formula & symmetry & case & theory & minimum optical phonon frequency ω_min at the Γ point (imaginary modes negative) [1/cm] \\
\hline
Hf2TiS3Se3 & R3, rhombohedral & - & r2SCAN+rVV10 & 59.38 \\
magnesium aluminum gallium selenide (Mg3AlGaSe6) & R3m, rhombohedral & +3% strain along the [1-100] axis, no transverse cell relaxation & r2SCAN+D3(BJ) & 23.35 \\